Q: What does r2SCAN+U give for flinkite (Mn3(AsO4)(OH)4)?
A: The magnetic moment per atom is 0.0 μ_B/atom.

Q: What does r2SCAN meta-GGA give for Rb3CuC4 (I4/mmm, tetragonal)?
A: The magnetic moment per atom is 0.0 μ_B/atom.